r²SCAN+rVV10 on rescaled rev-vdW-DF2 geometries run on B in place of one Al atom 2.7 Å below the Al-terminated γ-TiAl(110) surface, indices of the four-atom cell (remark: the same calculation in rev-vdW-DF2 missed its lab check on pure metals; the slab may have a lower magnetic state) finished: E_subst for B replacing Al, with μ(B) = E(BH₃, gas) − (3/2)E(H₂, gas) and μ(Al) = E(solid Al) per atom = 0.80 eV, ΔE_seg (this site minus the equivalent site at 5.5 Å depth) = 0.11 eV
r²SCAN+rVV10 on rescaled rev-vdW-DF2 geometries run on one indium atom incorporated in MnP-type RhSi at the silicon lattice site 2.6 Å below the (011) surface terminated by silicon, axes chosen so that b < a < c (remark: the same calculation in rev-vdW-DF2 missed its lab check on pure metals) finished: E_subst for In replacing Si, with μ(In) = E(InH₃, gas) − (3/2)E(H₂, gas) and μ(Si) = E(solid Si) per atom = -0.34 eV, ΔE_seg (this site minus the equivalent site at 4.2 Å depth) = -0.40 eV
BEEF-vdW on rescaled rev-vdW-DF2 geometries run on Ti_Co in CoSi(100) (Co/Si-terminated, site depth 3.0 Å) (remark: the same calculation in rev-vdW-DF2 missed its lab check on pure metals; the clean slab may be magnetic) finished: E_f(Ti_Co) vs. solid Ti and FM bulk Co = 0.93 eV
r²SCAN+rVV10 on rescaled rev-vdW-DF2 geometries run on W in place of one Ru atom 2.1 Å below the Al/Ru-terminated RuAl(110) surface (remark: the same calculation in rev-vdW-DF2 missed its lab check on pure metals; the slab may have a lower magnetic state) finished: E_sub (W replacing Ru, solid W and Ru as references) = 0.39 eV, ΔE_seg (this site minus the equivalent site at 4.2 Å depth) = -0.94 eV
RPBE on rescaled rev-vdW-DF2 geometries run on Ni in place of one Al atom in the top plane of the Al(111) surface (remark: the same calculation in rev-vdW-DF2 missed its lab check on pure metals) finished: ΔE_subst with ferromagnetic Ni(s) as source and Al(s) as sink = -0.60 eV, ΔE_seg (this site minus the equivalent site at 4.7 Å depth) = 0.15 eV
rev-vdW-DF2 run on W_Pd in Pd(111) (site depth 4.5 Å) (remark: this method missed its lab check on pure metals) finished: E_sub (W replacing Pd, solid W and Pd as references) = -1.46 eV
BEEF-vdW on rescaled rev-vdW-DF2 geometries run on Si-terminated PtSi(011) with one Si atom in the surface plane replaced by Ta, b < a < c setting, Ta relaxes off-site (remark: the same calculation in rev-vdW-DF2 missed its lab check on pure metals; a host atom moved far off its site) finished: E_sub (Ta replacing Si, solid Ta and Si as references) = 2.29 eV, ΔE_seg (this site minus the equivalent site at 5.1 Å depth) = 0.41 eV
RPBE on rescaled rev-vdW-DF2 geometries run on Ge in place of one Si atom 4.5 Å below the Si-terminated hexagonal MoSi2(10-11) surface (remark: the same calculation in rev-vdW-DF2 missed its lab check on pure metals) finished: E_sub (Ge replacing Si, solid Ge and Si as references) = 0.72 eV
RPBE on rescaled rev-vdW-DF2 geometries run on P_Sc in ScSi(010) (Sc termination, depth 4.8 Å), axes c < a < b, P relaxes off the site (remark: the same calculation in rev-vdW-DF2 missed its lab check on pure metals) finished: E_subst for P replacing Sc, with μ(P) = E(PH₃, gas) − (3/2)E(H₂, gas) and μ(Sc) = E(solid Sc) per atom = 2.98 eV
RPBE on rescaled rev-vdW-DF2 geometries run on Ag in place of one Ir atom 2.2 Å below the stepped Ir(211) surface (remark: the same calculation in rev-vdW-DF2 missed its lab check on pure metals) finished: E_sub (Ag replacing Ir, solid Ag and Ir as references) = 1.32 eV, ΔE_seg (this site minus the equivalent site at 4.6 Å depth) = -0.32 eV
BEEF-vdW on rescaled rev-vdW-DF2 geometries run on N_Mo in the outermost atomic layer of Mo(111), N moves off-site on relaxation (remark: the same calculation in rev-vdW-DF2 missed its lab check on pure metals) finished: E_subst for N replacing Mo, with μ(N) = E(NH₃, gas) − (3/2)E(H₂, gas) and μ(Mo) = E(solid Mo) per atom = -0.14 eV, ΔE_seg (this site minus the equivalent site at 5.2 Å depth) = -2.86 eV
RPBE on rescaled rev-vdW-DF2 geometries run on Sb substituting for one Rh atom 0.7 Å beneath the stepped Rh(211) surface (remark: the same calculation in rev-vdW-DF2 missed its lab check on pure metals) finished: E_subst for Sb replacing Rh, with μ(Sb) = E(SbH₃, gas) − (3/2)E(H₂, gas) and μ(Rh) = E(solid Rh) per atom = -2.84 eV, ΔE_seg (this site minus the equivalent site at 4.5 Å depth) = -1.64 eV